Computed values

| Crystal | Space group | System | Functional | Result |
|---|---|---|---|---|
| hexagonal CuBe3AlO5 | P6_3mc, no. 186 | - | r²SCAN+U | cell volume per atom 8.0 Å3/atom |
| monoclinic BaMo3O10 (barium trimolybdate) | P2_1/c, no. 14 | - | DFT-HSE06 | computed minimum vertical gap between the valence and conduction bands 3.81 eV |
| LaTiF7 | P21 | - | DFT-r2SCAN | computed band gap 5.07 eV |
| hexagonal Ta2C (ditantalum carbide) | P6_3/mmc, no. 194 | (21-30) face | DFT-r2SCAN | work function φ 4.08 eV |
| rhombohedral W6OBr3Cl7 | R32, no. 155 | - | r²SCAN+rVV10 | cell volume per atom 24.6 Å3/atom |
| RuPt | R-3m | - | DFT-r2SCAN | shear modulus 128 GPa; E 334 GPa |
| ZnBe8(SeO5)(SeO4)8 | P1 | (011) surface | DFT-r2SCAN | specific surface energy 0.46 J/m^2 |
| orthorhombic Sr2Pt | Pnma, no. 62 | (102) face | DFT-r2SCAN | specific surface energy 0.46 J/m^2 |